We ran PBEsol ΔSCF on HSE06 geometries on a Si atom (bonded to 4 O at 1.57 to 1.75 Å; 2.6 Å from the defect's centre; 1.1 Å into the amorphous SiO2 from the interface) at an O vacancy (charge +2; 1.9 Å into the amorphous SiO2 from the interface) in a stack of layer of (001)-oriented m-HfO$_2$ with an amorphous SiO$_2$ underlayer (remark: atoms' shifts narrowly missed their lab check; one small model of the interface; includes a wider rearrangement of the stack; the frozen core made Si's shifts 12% too large in test molecules) and found that its ΔE$_B$(Si 2p) referenced to the average line position inside the a-SiO$_2$ layer without the defect is 0.68 eV, its silicon 2p chemical shift excluding final-state screening, referred to the average photoemission line inside the amorphous SiO$_2$ film without the defect is 1.07 eV and its final-state contribution to the Si 2p core-level shift relative to the mean line inside defect-free amorphous SiO$_2$ is -0.39 eV.
We ran HSE06//r2SCAN+rVV10 on Ge(100)-(2×1), with one OH and one H on each dimer, and every OH on the same side of the row, after replacing 0.8 OH per nm² by F (1.28 nm² cell) (remark: r2SCAN+rVV10 missed its lab check on level shifts) and found that its vacuum potential energy step change from the unmodified surface, relative to the deep-slab potential is 0.27 eV.
When the band of the Si-O stretch of O bonded to Hf and Si (the higher in wavenumber of 2 such; one mode per cell) at the reacting site before the step O-H* + (O)2Hf(C5H5)(NMe2)* → (O)3Hf(C5H5)* + HNMe2 (earlier: HfCp(NMe2)3 binds at O-H and loses NMe2 as HNMe2, then the grafted group loses NMe2 as HNMe2 to another O-H) on a-SiO$_2$ with 4.1 surface OH sites per nm² (lateral cell size 1.5 nm²) is calculated with DFT-PBEsol (remark: not checked against measurements; one small patch, and a learned potential made the glass), the I$_{IR}$ per cell (E ⊥ surface) is 360 km/mol.
We ran r2SCAN+rVV10 on the ligand transfer F* + AlCl(CH3)2 → CH3* + AlFCl(CH3), which hands CH3 to a top Y atom (originally bonded to 3 O and 3 F) on fluorinated bixbyite Y$_2$O$_3$(111), F areal density 3.1 × 10¹⁴ cm⁻² (lateral cell area of 1.94 nm²) (remark: the reagent may bind far more strongly at the surface's O) and found that its zero-point correction to the adsorption energy before reaction is 0.03 eV.